First-principles data

According to r2SCAN+rVV10 with HSE06 band edges, I-4 BPO4(100) on I-42d CuInS2(110) has a barrier height for holes going from BPO4 to CuInS2 of -6.55 eV and a barrier height for electrons going from CuInS2 to BPO4 of 1.90 eV.
At the r2SCAN+rVV10 level, the tetragonal Sn(101)/monoclinic PbTi3O7(001) interface shows a shortest interfacial contact distance of 2.19 angstrom and an interfacial dipole energy of -0.191 eV.
According to r2SCAN+rVV10, the AlB2-type YbSi2(11-21)/palmierite-type Ba3V2O8(01-15) interface has a shortest interfacial contact distance of 2.23 angstrom and an interfacial dipole energy of 0.0457 eV.
According to r2SCAN+rVV10, the fcc Cu(111)/trigonal AlPO4(0001) interface has a shortest interfacial contact distance of 2.03 angstrom and an interfacial dipole energy of -1.24 eV.
According to r2SCAN+rVV10 with HSE06 band edges, a film of tetragonal Bi2O2Se(103) on rhombohedral Ba2BiSbO6(11-20) has a barrier height for holes going from Bi2O2Se to Ba2BiSbO6 of 0.506 eV and a barrier height for electrons going from Ba2BiSbO6 to Bi2O2Se of -1.25 eV.
According to r2SCAN+rVV10, the orthorhombic Nb5B6(010)/hexagonal InGaO3(10-10) interface has a shortest interfacial contact distance of 2.25 angstrom and an interfacial dipole energy of -0.0914 eV.
According to rev-vdW-DF2, AlFeNb6 (space group No. 200) has a magnetic moment of 0.00 μB per atom.
At the r2SCAN+rVV10 level, the orthorhombic SiS2(010)/tetragonal Cs2HgO2(001) interface shows a work of separation W_sep of 0.146 J/m2, a shortest interfacial contact distance of 3.64 angstrom and an interfacial dipole energy of 0.506 eV.
According to r2SCAN+rVV10 with HSE06 band edges, a fcc Au(100) contact on tetragonal BAsO4(100) (remark: this method failed a lab check: a barrier's change between two metals on one substrate) has an electron barrier height of 0.474 eV and a hole barrier height of 6.27 eV.
At the r2SCAN+rVV10 with HSE06 band edges level, a film of tetragonal SrO2(001) on rhombohedral NaYS2(10-14) shows a barrier height for holes going from SrO2 to NaYS2 of -1.30 eV and a barrier height for electrons going from NaYS2 to SrO2 of 0.220 eV.
At the r2SCAN+rVV10 level, the orthorhombic Sr2Ta2O7(010)/cubic Rb2PbCl6(110) interface shows a work of separation W_sep of 0.169 J/m2, a shortest interfacial contact distance of 3.11 angstrom and an interfacial dipole energy of 0.306 eV.
According to r2SCAN+rVV10, Fm-3m TaN(100) on Fm-3m ScN(100), fit 2 (remark: this method failed a lab check: work of separation) has a work of separation W_sep of 2.45 J/m2.
According to r2SCAN+rVV10, the hexagonal YGa2(0001)/hexagonal Cd(0001) interface, fit 3 has a work of separation W_sep of 1.92 J/m2, a shortest interfacial contact distance of 3.02 angstrom and a work function difference (YGa2 minus Cd) of -0.116 eV.
According to r2SCAN+rVV10, the cubic Fe3O4(100)/cubic InP(100) interface, fit 2 (remark: this method failed a lab check: work of separation) has a work of separation W_sep of 1.37 J/m2.
At the r2SCAN+rVV10 level, the WC-type MoP(0001)/cubic SrF2(111) interface (remark: this method failed a lab check: work of separation) shows a work of separation W_sep of 0.680 J/m2.
According to HSE06 with r2SCAN's spin-orbit shift, monolayer BiOCl stacked on monolayer CdPSe3 has a calculated E_g(CdPSe3) of 2.37 eV and a calculated E_g(BiOCl) of 3.51 eV.